crystal; symmetry; method; result; measured
O₅WZr; Amm2, No. 38; DFT (PBE); "mass density 5.780 g/cm³; mean nearest-neighbour (NN) spacing 1.920 Å; lattice constant a 3.860 Å; length of lattice vector b 3.863 Å; lattice parameter c 13.68 Å; avg. NN distance at the Zr site (5 neighbors) 2.066 Å"; -
S₂Si; P2₁/c, No. 14; PBE+D3(BJ); "mass density 2.293 g/cm³; mean nearest-neighbour (NN) spacing 2.136 Å; lattice constant a 6.153 Å; length of lattice vector b 7.691 Å; lattice parameter c 5.821 Å; angle between the a and c axes of the conventional cell 104.2 deg"; S2Si (Ibam): density = 2020 kg/m³ (298 K)